DFT results

Within a calculation of the electrons' pair interaction (RPA screening on LDA's bands), ScPt2Be3 (P6/mmm) is found to have a dimensionless screened Coulomb repulsion μ of 0.26.